{"compound": "Mn3Fe3Ga2", "space_group": "Amm2, No. 38", "method": "GGA-PBEsol", "lattice constant a [Å]": 4.084, "lattice constant b [Å]": 5.059, "lattice constant c [Å]": 8.832, "density [g/cm³]": 8.587, "mean distance to the nearest neighbour [Å]": 2.452, "shortest distance from Mn to its first shell of neighbours [Å]": 2.417}
{"compound": "W2Ta3", "space_group": "Fmmm, No. 69", "method": "r²SCAN", "lattice constant a [Å]": 3.225, "lattice constant b [Å]": 4.632, "lattice constant c [Å]": 22.85, "density [g/cm³]": 17.72, "mean distance to the nearest neighbour [Å]": 2.751, "shortest distance from W to its first shell of neighbours [Å]": 2.691}